Calculated properties

At the r2SCAN level, the 121Sb Mössbauer spectrum of CaLaPt10Sb2 (space group R-3) shows an antimony isomer shift referenced to InSb of 0.67 mm/s, an electric quadrupole interaction parameter eQV_zz for antimony of 10.85 mm/s, a V_zz at the Sb nucleus of -24.8 ×10²¹ V/m² and a η_Q(Sb) of 0.00.

According to r²SCAN+rVV10, the 121Sb Mössbauer parameters of CoSbTe3 (space group No. 62) has an antimony isomer shift referenced to InSb of -4.61 mm/s, an electric quadrupole interaction parameter eQV_zz for antimony of 6.54 mm/s, a V_zz at the Sb nucleus of -14.9 ×10²¹ V/m² and a η_Q(Sb) of 0.42.

According to r2SCAN, the 121Sb Mössbauer spectrum of MgZrPt2Sb2 (space group I-42d) has an antimony isomer shift referenced to InSb of 1.85 mm/s, an electric quadrupole interaction parameter eQV_zz for antimony of 3.56 mm/s, a V_zz at the Sb nucleus of -8.12 ×10²¹ V/m² and a η_Q(Sb) of 0.77.

At the r²SCAN+rVV10 level, the 121Sb Mössbauer parameters of RbGe2SbCl8 (space group No. 2) shows an antimony isomer shift referenced to InSb of -10.41 mm/s, an electric quadrupole interaction parameter eQV_zz for antimony of 5.02 mm/s, a V_zz at the Sb nucleus of -11.5 ×10²¹ V/m² and a η_Q(Sb) of 0.33.